Computed values

With CCSD(T)//ωB97X-D3(BJ), we obtain for the gas-phase dissociative electron attachment e⁻ + GaMe2(SH) → GaMe(SH)⁻ + CH3 (remark: not checked against measurements) a 0 K thermochemical threshold energy of 1.50 eV. Calculations on a Sb-for-La substitution ($\mathrm{Sb_{La}}$) in hexagonal lanthanum sesquioxide [P$\bar{3}$m1] (charge -2, on the O site with 4 La at 2.37 to 2.45 Å, atom: Sb with 3 O at 2.17 to 2.30 Å, part of the defect) with DFT (r2SCAN) yield a net Bader charge on Sb in the ground state of 0.70 e. Calculations on rhombohedral Ni$_{3}$Mg$_{2}$P [R$\bar{3}$m] (crystal structure from r2SCAN) with PBEsol + Boltzmann transport with a constant mean free path (remark: not checked against measurements) yield a transverse ordinary magnetoresistance Δρ/ρ$_{0}$ (three-axis mean, B × mean free path = 100 T·nm) of 1.3 %, a transverse ordinary magnetoresistance Δρ/ρ$_{0}$ (three-axis mean, B × mean free path = 1000 T·nm) of 41 %, an orbital LMR at B × MFP = 100 T nm (mean of three axes) of 0.90 % and an orbital LMR at B × MFP = 1000 T nm (mean of three axes) of 24 %. Calculations on an extra Pd atom in amorphous TaN (relaxed from the largest voids, mean over sites) with PBEsol on r2SCAN geometries (remark: not checked against measurements; a learned potential made the glass; the glass settled further at some sites) yield a heat of solution relative to bulk Pd of 0.21 eV. Calculations on a single gas-phase pair of neutral Na and Bi atoms (spin-polarized (unrestricted), lowest state found) with scalar-relativistic Hartree-Fock (remark: unlike r2SCAN's) yield a number of unpaired electrons (n$_{α}$ − n$_{β}$) at r = 0.25 Å of 2, a number of unpaired electrons (n$_{α}$ − n$_{β}$) at r = 1.4 Å of 2 and a number of unpaired electrons (n$_{α}$ − n$_{β}$) at r = 1.5 Å of 2. Calculations on the coherent twin boundary on (111) in AlP [F-43m] (a rotation twin, repeated every 35 Å) with HSE06 on r2SCAN geometries (remark: not checked against measurements; a shift away from the gap comes only from the repetition) yield a calculated bandgap narrowing of -0.043 eV, a ΔE$_{VBM}$ (E$_{VBM}$ minus that of the perfect crystal) of 0.012 eV and a conduction band minimum relative to that of the pristine bulk of 0.055 eV. With DFT (LDA), we obtain for tetragonal (P42/nmc) Hf0.5Zr0.5O2 with Al on 6.25% of the cation sites and compensating vacancies on 1.56% of the O sites (clamped to the polar phase's (111) plane at +1% biaxial strain, in its own lowest orientation, one quasi-random Hf15Zr15Al2O63 cell) (remark: not checked against measurements; the tetragonal cell is distorted, and is tetragonal only on average) an average high-frequency dielectric constant ε$_{∞}$ of 5.23. With hybrid DFT (HSE06), we obtain for MgNi3B2 [P6422] (r2SCAN structure) a ρ₀λ product along a (constant mean free path approximation) of 67.7 ×10⁻¹⁶ Ω m², a c-axis ρ₀λ figure of merit in the constant-mean-free-path approximation of 29.1 ×10⁻¹⁶ Ω m² and a constant-mean-free-path ρλ (harmonic mean over the three principal axes) of 47.0 ×10⁻¹⁶ Ω m². Calculations on (benzene)(1,3-cyclohexadiene)ruthenium adsorbed on a full inhibitor layer of bis(dimethylamino)dimethylsilane (bound by SiMe2(NMe2)2 + H* → SiC4H12N* + C2H7N; 0.7 per nm²) on methylated amorphous SiO2 (a model of SiOCH), with 2.8 Si-CH3 and 1.4 OH per nm² (1.45 nm² cell, gas at 10 Pa) with transition-state theory on ωB97M-V//r2SCAN+rVV10 (remark: not checked against measurements; one patch of a glass that a learned potential made; the slab may have a lower form; with estimated vibrations) yield a base-10 logarithm of the equilibrium fractional coverage of the intact adsorbate at 250 °C, without reactions of -7.4. With r2SCAN+rVV10, we obtain for (001)-oriented polar orthorhombic Hf$_{0.5}$Zr$_{0.5}$O$_{2}$ (space group Pca2_1) between short-circuited (110)-oriented tungsten electrodes (8 cation planes thick, ordered alloy, bcc W strained to fit the film, abrupt single-domain model, polarization counted from cubic fluorite, with 1 O removed for each outermost cation at its top interface, polarized away from the top interface) (remark: not checked against measurements) a zero-field P$_{z}$ of the mid-film structure (cubic fluorite reference) of 60.0 μC/cm², an electric displacement D at the film center of 61.0 μC/cm², a relative change in out-of-plane lattice spacing from bulk to film center at the same in-plane lattice of -0.3 % and a mean cation–anion relative polar displacement along the plane normal in the bulk of 0.29 Å. With r2SCAN+rVV10, we obtain for SiH(NMe2)3 adsorbed on bare Cu(111) (coverage 1.14 per nm², intact) (remark: this method missed its lab check) an adsorption energy, negative when adsorption is favourable of -1.17 eV. With r2SCAN+rVV10, we obtain for the etch step *RuF4 + *F → RuF5(g) (the Ru is an adatom, and takes F from the terrace) on Ru(0001) with 8.9×10¹⁴ cm⁻² F adsorbed on the terrace (surface unit cell of 1.01 nm²) (remark: the open-shell product is less sure) a ZPVE correction to the reaction energy to the isolated products of 0.00 eV.